DFT results

Formula	Case	Functional	Remark	Electron affinity (EA) [eV]
MoSe2	ultrathin sheet, bilayer, 180° twist, Se on top of Mo	HSE06@PBE	-	3.61
Sb2SeTe2	ultrathin sheet	r2SCAN+D3(BJ)	doubtful	4.04